First-principles data

- Si(100)-(2×1), with one OH and one H on each dimer, and every OH on the same side of the row, C atom (in C2H6Al; bonded to 3 H and Al; one of 2 alike) of reacted AlMe3 (split into C2H7AlO (with OH from the slab, on O) and CH3 (on Si)), coverage 0.85 per nm²: r²SCAN on r²SCAN+rVV10 geometries (remark: other products may be lower) Bader charge of C (ground state) -0.60 e, Bader charge of C (with the core hole, counting its charge) -1.34 e, adsorbate's gain of Bader electrons with the core hole (which overstates the charge transfer) 0.14, range of the initial-state C 1s shifts over the like atoms (highest less lowest) 0.30 eV
- surface of dried amorphous SiO2, with exposed Si atoms under strain and 1.4 free OH per square nanometre, C atom (bonded to 2 H and 2 C; C-C 1.51 to 1.53 Å) of intact adsorbed BuOH, areal coverage of 0.69 per square nanometer: r²SCAN on r²SCAN+rVV10 geometries (remark: one small patch, and a learned potential made the glass; the surface is metastable, as it has a lower form) Bader charge of C (ground state) 0.01 e, Bader charge of C (with the core hole, counting its charge) -1.06 e, adsorbate's gain of Bader electrons with the core hole (which overstates the charge transfer) 0.08
- uncovered (111) face of rhodium, C atom (bonded to H, 2 C and Ru; C-C 1.45 to 1.46 Å, C-Ru 2.09 Å) of intact adsorbed Ru(EtCp)2, areal coverage of 1.01 per square nanometer: r²SCAN on r²SCAN+rVV10 geometries (remark: partly dissociated, with a bond stretched by over 18%) Bader charge of C (ground state) -0.07 e, Bader charge of C (with the core hole, counting its charge) -1.17 e, adsorbate's gain of Bader electrons with the core hole (which overstates the charge transfer) 0.88
- hydroxylated monoclinic HfO2(-111) surface (2.3 terminal OH/nm², 2.3 bridging OH/nm²), C atom (bonded to 2 H, C and Si) of intact adsorbed Si(nPr)Cl3, areal coverage of 0.76 per square nanometer: r²SCAN on r²SCAN+rVV10 geometries (remark: at best metastable, as a reacted form is lower) Bader charge of C (ground state) -0.70 e, Bader charge of C (with the core hole, counting its charge) -1.37 e, adsorbate's gain of Bader electrons with the core hole (which overstates the charge transfer) 0.12
- uncovered (0001) face of ruthenium, C atom (in C8H20N2Si; bonded to 3 H and C; one of 4 alike) of reacted SiH2(NEt2)2 (split into C8H20N2Si (on Ru) and 2 × H (on Ru)), areal coverage of 0.63 per square nanometer: r²SCAN on r²SCAN+rVV10 geometries (remark: other products may be lower) Bader charge of C (ground state) 0.01 e, range of the initial-state C 1s shifts over the like atoms (highest less lowest) 0.51 eV
- clean (100) surface of TiN, C atom (bonded to H and 2 C, and to Ti of the surface; one of 2 alike) of intact adsorbed benzaldehyde, areal coverage of 0.86 per square nanometer: r²SCAN on r²SCAN+rVV10 geometries Bader charge of C (ground state) -0.25 e, Bader charge of C (with the core hole, counting its charge) -1.31 e, adsorbate's gain of Bader electrons with the core hole (which overstates the charge transfer) 0.65, range of the initial-state C 1s shifts over the like atoms (highest less lowest) 0.29 eV
- bare β-Si3N4(0001), C atom (bonded to 2 C and N) of intact adsorbed aniline, coverage 0.67 per nm²: r²SCAN on r²SCAN+rVV10 geometries (remark: the surface is metastable, as it has a lower form) Bader charge of C (ground state) 0.07 e, Bader charge of C (with the core hole, counting its charge) -0.90 e, adsorbate's gain of Bader electrons with the core hole (which overstates the charge transfer) 0.40
- adsorbate-free (111) surface of CoSi2 with Si/Co/Si as its top three atomic layers, C atom (bonded to 3 H and S) of intact adsorbed MeSH, areal coverage of 0.91 per square nanometer: r²SCAN on r²SCAN+rVV10 geometries Bader charge of C (ground state) -0.14 e, Bader charge of C (with the core hole, counting its charge) -1.14 e, adsorbate's gain of Bader electrons with the core hole (which overstates the charge transfer) 0.57
- uncovered (110) face of tungsten, C atom (bonded to O and 2 C, and to 2 W of the surface) of intact adsorbed acetylacetone (enol), areal coverage of 0.88 per square nanometer: r²SCAN on r²SCAN+rVV10 geometries Bader charge of C (ground state) 0.10 e, Bader charge of C (with the core hole, counting its charge) -0.72 e, adsorbate's gain of Bader electrons with the core hole (which overstates the charge transfer) 0.78
- Ir(111), with a quarter layer of O in fcc hollows (2×2), C atom (in CH; bonded to H, and to O and Ir of the surface) of reacted CH2 (split into CH (on Ir and O) and H (on Ir)), coverage 0.98 per nm²: r²SCAN on r²SCAN+rVV10 geometries (remark: other products may be lower) Bader charge of C (ground state) 0.73 e, Bader charge of C (with the core hole, counting its charge) -0.16 e, adsorbate's gain of Bader electrons with the core hole (which overstates the charge transfer) 1.58
- uncovered (110) face of molybdenum, C atom (in C3H9Si; bonded to 3 H and Si, and to Mo of the surface; one of 2 alike) of the adsorbed product of the step SiHMe3 → SiMe3* + H*, areal coverage of 0.89 per square nanometer: r²SCAN on r²SCAN+rVV10 geometries (remark: the product may have lower forms) Bader charge of C (ground state) -0.69 e, Bader charge of C (with the core hole, counting its charge) -1.39 e, adsorbate's gain of Bader electrons with the core hole (which overstates the charge transfer) 0.57, range of the initial-state C 1s shifts over the like atoms (highest less lowest) 0.07 eV
- 4H-SiC, sulfur-on-silicon substitution (S_Si), polytype 4H, defect charge +2, Si position with 4-fold C coordination at 1.88-1.89 Å: DFT-r2SCAN Bader charge of C (mean over 4 atoms 1.8 Å from the defect's centre) -1.87 e, Bader charge of Si (mean over 11 atoms 3.1 Å from the defect's centre) 2.73 e
- bare RuAl(110), C atom (bonded to 3 H and Si; one of 4 alike) of intact adsorbed SiMe4, coverage 1.00 per nm²: r²SCAN on r²SCAN+rVV10 geometries (remark: the hole is probably overscreened in this small cell; a charge-transfer final state, so the main line may lie higher) Bader charge of C (with the core hole, counting its charge) -1.40 e, adsorbate's gain of Bader electrons with the core hole (which overstates the charge transfer) 0.51
- bare alpha-Al2O3 (0001), C atom (bonded to 3 H and N; one of 4 alike) of intact adsorbed Hf(NEtMe)4, areal coverage of 0.73 per square nanometer: r²SCAN on r²SCAN+rVV10 geometries Bader charge of C (ground state) 0.28 e, Bader charge of C (with the core hole, counting its charge) -0.78 e, adsorbate's gain of Bader electrons with the core hole (which overstates the charge transfer) 0.12, range of the initial-state C 1s shifts over the like atoms (highest less lowest) 0.21 eV
- gaseous tris(acetylacetonato)aluminium (Al(acac)3), C atom (bonded to H and 2 C; one of 3 alike), isolated molecule: r²SCAN on r²SCAN+rVV10 geometries Bader charge of C (ground state) 0.07 e, Bader charge of C (with the core hole, counting its charge) -1.29 e
- bare cubic TaN(100), distorted, C atom (in C5H7O; bonded to 3 H and C; one of 2 alike) of reacted acetylacetone (enol) (split into C5H7O (on Ta) and OH (on Ta)), coverage 0.65 per nm²: r²SCAN on r²SCAN+rVV10 geometries (remark: the thin slab distorts; the surface is metastable, as it has a lower form; other products may be lower) Bader charge of C (ground state) -0.08 e, Bader charge of C (with the core hole, counting its charge) -1.11 e, adsorbate's gain of Bader electrons with the core hole (which overstates the charge transfer) 0.70, range of the initial-state C 1s shifts over the like atoms (highest less lowest) 0.10 eV